Computed values

formula & space group & method & remark & result \\
\hline
Fe3Pt12Cu & P4/mmm, No. 123 & HSE06 hybrid DFT & not the ground state & calculated E_gap 0.00 eV \\
Co5Ni2Si2Ge2 & P3m1 & r2SCAN meta-GGA & - & ΔHf -0.19 eV atom⁻¹ \\